Computed values

Calculations on an In atom (bonded to 5 O; 3.59 Å from the defect) at interstitial H (charge -1; as a hydroxyl; nearest metals Zn at 2.4 Å, Zn at 2.5 Å, Zn at 2.7 Å, In at 3.2 Å and Ga at 3.3 Å) in a-InGaZnO4 (low density, 5.53 g/cc) with r2SCAN (remark: such values missed their lab check, which had only other elements; a learned potential made the glass; it may ionize in a larger cell; metals trap two of the electrons, and in HSE06 such forms are almost never as stable as charge +1; includes a lasting rearrangement of the glass) yield a quadrupole coupling C_Q of ¹¹⁵In of 198 MHz and a field-gradient asymmetry η of 0.25.